hybrid DFT (HSE06) gives NiYBaO4 in C2/m, monoclinic (remark: the magnetic order is undecided) a largest atomic moment of 1.58 μB, a magnetisation of 0.00 T and a lead of parallel spins over the best other order of -1 meV per magnetic atom.
r²SCAN+rVV10 gives Mo2ZrO7 in P2_1/c, monoclinic (remark: the magnetic order is undecided) a largest atomic moment of 0.18 μB, a magnetisation of 0.01 T, a size of the spin polarisation at Fermi level of 19 % and a lead of parallel spins over the best other order of 1 meV per magnetic atom.
DFT (r2SCAN) predicts that MnHfSb in F-43m, cubic has a largest atomic moment of 2.54 μB, a magnetisation of 0.38 T, a size of the spin polarisation at Fermi level of 98 % and a lead of parallel spins over the best other order of 77 meV per magnetic atom.
r²SCAN+rVV10 predicts that TiFeAsSe2 in Pm, monoclinic has a largest atomic moment of 2.49 μB, a magnetisation of 0.00 T, a size of the spin polarisation at Fermi level of 0.00 % and a lead of parallel spins over the best other order of -40 meV per magnetic atom.
r²SCAN0 gives Sm2La3Ca11O14 in P4/mmm, tetragonal (remark: 4f moments left out) a largest atomic moment of 0.15 μB and a magnetisation of 0.00 T.
DFT (r2SCAN) predicts that BiMn4As2 in P6_3/mmc, hexagonal has a largest atomic moment of 4.16 μB, a magnetisation of 0.00 T, a size of the spin polarisation at Fermi level of 0.00 % and a lead of parallel spins over the best other order of -227 meV per magnetic atom.
r²SCAN+U gives Ni2SiO5 in P-1, triclinic (remark: the magnetic order is undecided) a largest atomic moment of 1.16 μB, a magnetisation of 0.30 T and a lead of parallel spins over the best other order of 2 meV per magnetic atom.
DFT (r2SCAN) predicts that Sn2FeSb in I4_1/acd, tetragonal has a largest atomic moment of 2.52 μB, a magnetisation of 0.00 T, a size of the spin polarisation at Fermi level of 0.00 % and a lead of parallel spins over the best other order of -26 meV per magnetic atom.
DFT (r2SCAN) gives Rh2Li10H7 in P-3m1, trigonal (remark: the magnetic order is undecided) a largest atomic moment of 0.25 μB and a lead of parallel spins over the best other order of -0.7 meV per magnetic atom.
r²SCAN+U predicts that Mo4AlLiO8 in F-43m, cubic has a largest atomic moment of 1.64 μB, a magnetisation of 0.00 T and a lead of parallel spins over the best other order of -308 meV per magnetic atom.
DFT (r2SCAN) predicts that Ba3FeWN5 in C2/c has a largest atomic moment of 3.07 μB, a magnetisation of 0.00 T and a lead of parallel spins over the best other order of -399 meV per magnetic atom.
r²SCAN+rVV10 gives SnNiSb2S6 in P2_1/c, monoclinic a largest atomic moment of 1.37 μB, a magnetisation of 0.00 T and a lead of parallel spins over the best other order of -16.4 meV per magnetic atom.